DFT results

| formula | space group | method | bulk modulus B [GPa] |
|---|---|---|---|
| W2MoO9 | Cmmm | PET-MAD-S 1.6 (machine-learned potential) | 167 |